DFT results

* rhombohedral La7CoBr12 in R-3: r2SCAN+rVV10 magnetic moment 0.00 μB per atom
* tetragonal CsNa2TcO4 in I-42m: r2SCAN magnetic moment 0.00 μB per atom
* trigonal Hf3Co8Au in P3m1: r2SCAN magnetic moment 0.88 μB per atom
* tetragonal CoGaGe in P4/nmm: r2SCAN magnetic moment 0.00 μB per atom
* cubic Mn2CrGe in F-43m: r2SCAN magnetic moment 0.93 μB per atom
* orthorhombic Y2FeRh2Ir2B4 in Fmmm: r2SCAN magnetic moment 0.00 μB per atom
* monoclinic K2SrPuO4 in P2/m: r2SCAN magnetic moment 0.00 μB per atom
* orthorhombic SrMn2CrF8 in Cmmm: r2SCAN+U magnetic moment 0.00 μB per atom
* trigonal Yb3Co2H12 in P-3m1: r2SCAN magnetic moment 0.00 μB per atom
* Mn3SbO8 in P63mc: r2SCAN+U magnetic moment 0.83 μB per atom
* rhombohedral Ac2NiCoO6 in R-3: r2SCAN+U magnetic moment 0.30 μB per atom
* monoclinic RbGdFeO3 in P21/m: r2SCAN+U magnetic moment 0.00 μB per atom